Computed values

We ran RPBE ΔSCF on r2SCAN+rVV10 geometries on a Cl atom (bonded to Al) of intact adsorbed AlCl3 on clean (110)-oriented RuAl surface (coverage 1.00 per nm²) (remark: not checked against measurements; at best metastable, as a reacted form is lower) and found that its chemical shift of the chlorine 2p3/2 binding energy relative to chlorine bonded to aluminum in AlCl₃ vapour, corrected by adding the work function of the adsorbate-free surface is -3.21 eV.

We ran r²SCAN on Mg at the coincidence boundary between Cu (111) and Ru (0001) (one solute atom per 0.72 nm², matched at 13:12 surface cells, rotated by 16.1°, Ru strained by -2.7% and -2.7%) (remark: this method missed its lab check; an idealized interface, with no sites tried inside the Ru; the conductor would break within itself first) and found that its Rice-Wang change in work of separation per solute atom, solute on the Cu fracture surface (negative if embrittling) is -0.38 eV and its segregation-induced change in ideal work of fracture per unit area, solute ending up on the Cu fracture surface is -0.08 J/m^2.

We ran r2SCAN+rVV10 on the etch step (*Si)3Si(NH2) + HCl(g) → (*Si)2SiCl(NH2) + *SiH (HCl breaking the Si-Si back bond) on Si(111) surface with each topmost Si atom bonded to one H atom (1.15 nm² cell) (remark: not checked against measurements) and found that its pre-reaction adsorption energy (negative = favorable) is -0.36 eV and its reaction energy from separated reactants to product is 0.04 eV.

We ran r²SCAN on a substitutional phosphorus impurity at the aluminum site (PAl) in AlN (aluminum nitride) (charge -2) and found that its avg. Bader charge (2 Al sites, 3.2 Å from defect center) is 2.40 e, its avg. Bader charge (3 N sites, 3.2 Å from defect center) is -2.40 e, its avg. Bader charge (3 Al sites, 3.6 Å from defect center) is 2.40 e, its Bader charge of one Al atom 4.6 Å from the defect center is 2.42 e, its avg. Bader charge (2 N sites, 4.7 Å from defect center) is -2.40 e and its Bader charge of one N atom 5.0 Å from the defect center is -2.40 e.

We ran r²SCAN on interstitial B at the coincidence interface of Al3Sc(111) with Ti-terminated TiN(111) (one solute atom per 0.87 nm², matched at 1:4 surface cells, rotated by 0°, TiN strained by -3.4% and -3.4%) (remark: this method missed its lab check; an idealized interface, with no sites tried inside the TiN; the conductor would break within itself first) and found that its Rice-Wang embrittlement energy per solute atom, signed negative for embrittlers and positive for cohesion enhancers, solute ending up on the TiN fracture surface is -0.42 eV and its change in ideal work of separation per unit area on solute segregation, solute remaining on the TiN surface is -0.08 J/m^2.

We ran r2SCAN+rVV10 on (ethylcyclopentadienyl)(pyrrolyl)ruthenium adsorbed on a full inhibitor layer of bis(dimethylamino)dimethylsilane (bound by SiMe2(NMe2)2 + H* → SiC4H12N* + C2H7N; 2.1 per nm²), less one molecule per cell, on amorphous SiO₂ film surface with an areal OH density of 4.1/nm² (1.45 nm² cell) (remark: one patch of a glass that a learned potential made; the reference layer relaxed to a lower form; the slab has a lower form) and found that its shortest nitrogen–hydrogen distance, from the molecule to the surface is 1.73 angstrom, its precursor Ru height above the top non-hydrogen atom of the undisturbed layer is 0.0 angstrom and its q_Bader of the adsorbed molecule is 0.06 e.

When O on N's site next to O on N's site in BN (F-43m) (in its lowest form at each charge) is calculated with HSE06 (remark: not checked against measurements), the algebraically smallest eigenvalue of P_ij, the elastic dipole tensor, in the 0 charge state (positive if the crystal expands) is -12.9 eV, the middle principal value of the elastic dipole tensor P_ij at q = 0 (positive = expands the crystal) is 2.2 eV and the elastic dipole tensor, max. principal value (q = 0, > 0 for expansion) is 40.9 eV.

We ran HSE06 on a substitutional molybdenum impurity at the zirconium site (MoZr) in m-zirconia (net spin 0 μB at charge +2 and 1 μB at charge +1) (remark: the host also self-traps holes; such barriers missed their lab check, and real ones can be far lower) and found that its classical hole capture barrier at charge +1 from the configuration coordinate diagram is 0.48 eV and its nonradiative hole capture barrier in the Marcus approximation, charge state +1 before capture is 0.36 eV.

When the reaction 1/2 [IrCl3]2(g) + 3/4 Si2H6(g) → Ir(s) + 3/2 SiCl2(g) + 9/4 H2(g) is calculated with r2SCAN+rVV10//rev-vdW-DF2 (remark: this method missed its lab check, putting depositions too far uphill), the ΔE_el for the reaction is -1.98 eV, the thermodynamic driving force as ΔG of reaction at 200 °C, each gas at 1 bar is -3.66 eV, the thermodynamic driving force as ΔG of reaction at 300 °C, each gas at 1 bar is -3.97 eV and the thermodynamic driving force as ΔG of reaction at 400 °C, each gas at 1 bar is -4.29 eV.

We ran harmonic transition-state theory on r2SCAN+rVV10//rev-vdW-DF2 on the reaction Al(N(CH3)2)Cl2* → Al(N(CH3)2)Cl* + Cl* on Al-terminated Al3Ti(110) (remark: the same calculation in rev-vdW-DF2 missed its lab check on barriers) and found that its log₁₀ of the forward rate constant k_f (s⁻¹) at 200 °C is 9.8, its log₁₀ of the forward rate constant k_f (s⁻¹) at 300 °C is 10.3, its log₁₀ of the forward rate constant k_f (s⁻¹) at 400 °C is 10.7, its log10 of the reverse rate coefficient in s⁻¹ per surface site at 300 °C, for unit coverages of the reacting species is 11.8 and its log₁₀ of the surface reaction probability per collision from the gas phase at 300 °C is 0.0.

We ran HSE06 (relaxed in HSE06) on nitrogen incorporated in place of oxygen in an amorphous oxide of In, Ga and Zn in the atomic ratio 2:1:2 (at an O site originally bonded to Ga at 1.90 Å, In at 2.04 Å, In at 2.11 Å) (remark: a learned potential made the glass; not checked against measurements, and a related check on crystals missed; one site in one model) and found that its effective correlation energy U is -0.58 eV.

We ran r2SCAN on r2SCAN+rVV10 geometries on a surface O atom (bonded to Al, and to B of the adsorbate; 0.3 Å above the adsorbate-free surface's top heavy atom) beside the adsorbed product of the step O-H* + BCl3 → O-BCl2* + HCl on surface-hydroxylated (0001) α-Al₂O₃ (areal density of bridging OH = 15.3 nm⁻²) (coverage 0.73 per nm²) (remark: the product may have lower forms) and found that its ground-state Bader charge of O is -1.59 e and its O Bader charge (core-hole state, incl. hole charge) is -0.92 e.

We ran rev-vdW-DF2 on Al₉Rh₂ (P2₁/c) (remark: not checked against measurements) and found that its harmonic-level free energy change on formation from the elements at 200 °C is -0.490 eV/atom, its harmonic-level free energy change on formation from the elements at 300 °C is -0.488 eV/atom and its harmonic-level free energy change on formation from the elements at 400 °C is -0.486 eV/atom.

When the cleavage of surface-bound acetylacetonate into adsorbed CH₃C(O)CHC(CH₂)O and one hydrogen adatom on the (0001) face of Ru (acac: acetylacetonate) is calculated with rev-vdW-DF2 (remark: not checked against measurements), the energy change of the surface reaction, each species adsorbed on its own is -0.54 eV.

We ran r²SCAN on a substitutional carbon impurity at the oxygen site (CO) in m-hafnium oxide (charge +4, on the O site with 3 Hf at 2.04 to 2.14 Å, atom: C with 2 O at 1.31 to 1.33 Å and 2 Hf at 2.38 to 2.62 Å, part of the defect) and found that its ground-state Bader charge of C is 1.15 e.

When one HF molecule in glassy Si₄O₅N₂ (at one cell's bottleneck, in a ring of 6 Si, 1 N and 5 O atoms, centred 2.11 Å from the nearest atom of the undisturbed glass, closest contact H to O 1.55 Å) is calculated with rev-vdW-DF2 on r2SCAN+rVV10 geometries (remark: not checked against measurements; a learned potential made the glass; for the intact gas, which may also react with the glass), the E_TS − E_gas for permeation (TS: highest point of the easiest path through the glass, gas: free-gas reference state) is 0.58 eV and the diffusion barrier (highest point on the lowest-barrier path through the glass, relative to the lowest-energy site) is 1.09 eV.